Calculated properties

quartz (silicon(IV) oxide) (space group P3₂21, #154), complex formed by S replacing O and Ga replacing Si, charge +2, spin 1/2, about C1 symmetry, nucleus: O with 2 Si at 1.62 Å, 2.86 Å from the atom with the most spin / PBEsol on HSE06 geometries / isotropic ¹⁷O hyperfine coupling a -12.8 MHz / axial ¹⁷O hyperfine coupling b (A∥ = a + 2b) -5.21 MHz / quadrupole coupling eQVzz/h of ¹⁷O -5.03 MHz / net spin on the atom (in its Voronoi cell) 0.037 electrons